Compound	Space group	Theory	Remark	Magnetic moment per atom [μB/atom]
Os2TaIn	Fm-3m	r2SCAN	-	0.00
PtCa$_3$Cs	P2$_1$/c, No. 14	r2SCAN	the magnetic order is undecided	0.05
Rh$_2$AgO$_4$	P2/m, No. 10	r2SCAN	-	0.00
MnGaP$_2$O$_8$	P-1, No. 2	r²SCAN+U	-	0.00